Calculated properties

Si₀.₅Ge₀.₅(100)-(2×1):Cl with one Cl per dimer atom, C atom (in C4H10AlO; bonded to 3 H and Al) of reacted AlMe2(OiPr) (split into C4H10AlClO (with Cl from the slab, with no bond to the surface) and CH3 (on Ge)), coverage 0.82 × 10¹⁴ cm⁻²
functional: r2SCAN on r2SCAN+rVV10 geometries
remark: one random arrangement of the alloy; other products may be lower
ground-state partial charge on C from Bader analysis: -0.77 e
Q_Bader of C (final state, incl. core-hole charge): -1.40 e
screening electrons gained by the adsorbate with the core hole (Bader count, which overstates charge transfer): 0.17

single Sb adatom at a close-packed step of Ir(100)
functional: PBEsol
remark: not checked against measurements
E_ads(step foot) relative to the gas-phase atom (negative = exothermic): -5.989 eV

bare Cu(100), surface Cu atom (bonded to 8 Cu, and to O of the adsorbate; 0.1 Å above the adsorbate-free surface's top heavy atom; one of 2 alike) beside intact adsorbed acetylacetone (enol), coverage 0.99 per nm²
functional: PBEsol ΔSCF on r2SCAN+rVV10 geometries
remark: its lab check passed, but had no case like this
Cu 2p3/2 core-level binding energy relative to EF (calibrated against one experimental peak): 932.38 eV
Cu 2p3/2 relative binding energy (substrate line set to zero): -0.43 eV

amorphous phase of In-Ga-Zn-O with 3:1:1 cation stoichiometry, In atom (bonded to 6 O at 2.10 to 2.26 Å), melt-quench model no. 7, without defects
functional: r2SCAN with semicore states
remark: such values missed their lab check, which had only other elements; a learned potential made the glass
¹¹⁵In nuclear quadrupole coupling constant (C_Q): 164 MHz

gaseous SiH2(PMe3), name: dihydrido(trimethylphosphine)silicon
functional: binary-encounter-Bethe (BEB) theory on G0W0 levels//ωB97X-D3(BJ)
remark: not checked against measurements
Maxwellian electron-impact ionization rate coefficient at Te = 2 eV: 1.4e-15 m³/s
Maxwellian electron-impact ionization rate coefficient at Te = 3 eV: 7.6e-15 m³/s
Maxwellian electron-impact ionization rate coefficient at Te = 5 eV: 3.7e-14 m³/s
Maxwellian electron-impact ionization rate coefficient at Te = 10 eV: 1.6e-13 m³/s

SiO2 on Si0.75Ge0.25(001) strained to Si, Si dangling bond (backed by two Si and one Ge, a model of the Pb1 centre) with added Cl near the interface, 1.0 Å into the Si0.75Ge0.25 from interface 1
functional: r2SCAN
remark: one site in one model; shallow levels aren't counted; a lower structure may be missing; its depth differs with its charge
charge state stable throughout the band gap of Si₀.₇₅Ge₀.₂₅: 0.00 e

CH2NH2 adsorbed on Al/Cu-terminated η2-CuAl(001) (axes b < c < a)
functional: RPBE//rev-vdW-DF2
remark: the same calculation in rev-vdW-DF2 missed its lab check
formation energy E_f with respect to gaseous CH₄, NH₃ and H₂: 0.53 eV

shorted FeCAP made of (001)-oriented Pca21 Hf₀.₅Zr₀.₅O₂ and W(110) electrodes, 8 cation layers thick, ordered cation sublattice, bcc W matched to the film's in-plane cell, single-domain model with abrupt interfaces, polarization taken relative to cubic fluorite, polarization pointing upward, one added O between cation layers 1 and 2 from the bottom, 1 O per 79 Å², neutral supercell, layer indices from the interface at the tail of P
functional: r2SCAN+rVV10
remark: not checked against measurements
average Bader charge of the cations in cation plane 7: 2.67 e
average Bader charge of the cations in cation plane 8: 2.31 e

ordered Hf₀.₅Zr₀.₅O₂ (Pc), Ga at the Hf position next to W at the Hf position, polar orthorhombic phase, Hf and Zr in alternate (001) planes, charge -2, spin 3/2, about C1 symmetry, nucleus: W with 6 O at 2.05 to 2.20 Å, part of the defect and with the most spin
functional: HSE06
remark: transition-metal guests' couplings missed their lab check; much of the isotropic part may be the PAW potential's error; the PAW potential made test molecules' isotropic parts too large; the orbital term is left out, and may be large; the isotropic part lacks core polarization; in a test radical the isotropic part was over 25% off the all-electron value
¹⁸³W hyperfine tensor principal value of smallest magnitude: -138 MHz
tungsten-183 principal hyperfine parameter (middle by magnitude): -144 MHz
¹⁸³W principal hyperfine coupling constant of largest magnitude: -150 MHz

the reaction Ru(EtCp)2* → Ru(cyclo[C(CH2CH2)CHCHCHCH])(EtCp)* + H* on Ru(10-11)
functional: harmonic transition-state theory on r2SCAN+rVV10//rev-vdW-DF2
remark: the same calculation in rev-vdW-DF2 missed its lab check on barriers; an adsorbate's ring lies on the surface, and has nearly left its metal
log10 of the reverse rate constant in s⁻¹ at 300 °C, per site at unit coverages: -17.9

4H-silicon carbide, C antisite on the Si site next to a C self-interstitial, 4H polytype, charge +1, spin 1/2, on the quasi-cubic site of Si, about Cs symmetry, nucleus: Si with 4 C at 1.87 to 1.89 Å, 2.75 Å from the atom with the most spin, mean of 2 alike
functional: PBEsol on HSE06 geometries
∫(ρ↑ − ρ↓) dV over the atom's Voronoi cell: 0.029 electrons

Y-doped Pbcn HfO₂ (6.25 cat.% Y) with compensating O vacancies on 1.56% of O sites, -2% biaxial strain relative to the polar phase's (001) plane, lowest-energy orientation for this phase, one Hf₃₀Y₂O₆₃ SQS cell
functional: PBEsol
remark: not checked against measurements
energy referenced to the polar Pca21 film: 53.3 meV per formula unit

zinc-blende GaAs (F-43m), Te on As's site next to a vacancy of Ga, in its lowest form at each charge
functional: HSE06
remark: it may have changed its form
strain-induced change in formation energy of the defect in charge state -1 with the Fermi level at the valence band maximum, most favourable orientation, (001) biaxial strain of -2%: -219 meV

amorphous Al3O3N, reaction Al-O + NH3 → Al-NH2 + H-O of one molecule with one Al-O bond, at one 1.78 Å bond picked for a low transition state and for a low product, with the attacked Al bonded to 4 O and 1 N, and the leaving O to 3 Al at angles of 131° and 134° to the bond
functional: r2SCAN+rVV10
remark: a learned potential made the glass; other bonds change too; the attacked bond doesn't fully break
zero-point vibrational energy (ZPVE) correction to the saddle-point energy relative to the free molecule and the gas-free glass: 0.03 eV
ZPE(products) − ZPE(free reactant molecule) − ZPE(empty glass): 0.16 eV

bare C54-TiSi2(001), C atom (bonded to 3 H and O) of intact adsorbed SiMe3(OMe), coverage 0.64 per nm²
functional: r2SCAN on r2SCAN+rVV10 geometries
remark: the thin slab distorts; the surface is metastable, as it has a lower form; at best metastable, as a reacted form is lower; a bond of the surface opens
ground-state partial charge on C from Bader analysis: 0.39 e
Q_Bader of C (final state, incl. core-hole charge): -0.66 e
screening electrons gained by the adsorbate with the core hole (Bader count, which overstates charge transfer): 0.43

isolated Sc atom on defective free-standing ML InSe (one V_Se, upper face), adsorbed from above
functional: r2SCAN+rVV10
QTAIM charge of Sc: 1.38 e
Sc magnetic moment (Hirshfeld): 0.57 μB
total spin magnetic moment: 1 μB
shortest Sc-Se distance: 2.67 Å
shortest Sc-In distance: 2.86 Å